At the DFT (r2SCAN) level, wurtzite InP (P63mc) (+1.5% uniaxial strain along [1-100], other dimensions held) shows a mean NN distance of 2.567 angstrom, a shortest bond length from P to its first coordination sphere of 2.567 angstrom and a longest P–neighbour distance in the first coordination sphere of 2.575 angstrom.
According to DFT (r2SCAN), AlIn5N3P3 (P3m1) (+1.8% shear strain between [0001] and [1-100]) has a mean NN distance of 2.220 angstrom, a shortest bond length from N to its first coordination sphere of 1.880 angstrom and a longest N–neighbour distance in the first coordination sphere of 2.273 angstrom.
At the hybrid DFT (HSE06) level, AlGa6AsSb6 (Imm2) (+1% uniaxial strain along [100], other dimensions held) shows a mean NN distance of 2.612 angstrom, a shortest bond length from Al to its first coordination sphere of 2.552 angstrom and a longest Al–neighbour distance in the first coordination sphere of 2.675 angstrom.
According to DFT (r2SCAN), Mo2Ru3Ni (P3m1) (+2.25% shear strain between [11-20] and [1-100]) has a mean NN distance of 2.623 angstrom, a shortest bond length from Ru to its first coordination sphere of 2.566 angstrom and a longest Ru–neighbour distance in the first coordination sphere of 2.747 angstrom.
At the DFT (r2SCAN) level, Al4Ru2Ti3Sc3 (I4/mmm) (+6.75% shear strain between [100] and [001]) shows a mean NN distance of 2.655 angstrom, a shortest bond length from Sc to its first coordination sphere of 2.625 angstrom and a longest Sc–neighbour distance in the first coordination sphere of 3.425 angstrom.
According to DFT (r2SCAN), ordered Mg0.6Zn0.4O (R-3m) (+1.6% biaxial strain in the (0001) plane, other dimensions held) has a mean NN distance of 2.127 angstrom, a shortest bond length from O to its first coordination sphere of 2.117 angstrom and a longest O–neighbour distance in the first coordination sphere of 2.159 angstrom.
At the DFT (r2SCAN) level, ZrLi2KCsSe4 (P2) (-3% uniaxial strain along [100], other dimensions held) shows a mean NN distance of 2.769 angstrom, a shortest bond length from K to its first coordination sphere of 3.492 angstrom and a longest K–neighbour distance in the first coordination sphere of 4.455 angstrom.
At the DFT (r2SCAN) level, InGa3BBi5 (R3m) (on the lattice of InGa3BSb5) shows a mean NN distance of 2.576 angstrom and an average Bi-site bond length (first coordination sphere) of 2.632 angstrom.